DFT results

According to DFT (PBEsol), Al on Ti's site in a stack of amorphous HfO2 between Ti3AlC(001) electrodes (in the electrode's outer plane at interface 1, at a site bonded to 4 Al + 1 C + 1 O, 7.2×10¹³ per cm²) (remark: one site in one model; not checked against measurements) has a formation energy at the electrode's Fermi level (against fcc Al and hcp Ti) of 0.81 eV.
At the HSE06 on r2SCAN geometries level, an O atom (bonded to 2 In and 1 Zn; 2.90 Å from the defect) (the lower in coupling of 2 such) at an O vacancy (charge 0; the missing O was bonded to 1 In, 2 Ga and 1 Zn; nearest metals In at 1.2 Å, Ga at 1.7 Å, Ga at 2.3 Å, Zn at 2.6 Å and In at 3.6 Å) in a-InGaZnO4 model prepared by cooling at 270 K/ps (remark: such values missed their lab check; a learned potential made the glass) shows a quadrupole coupling C_Q of ¹⁷O of 4.96 MHz.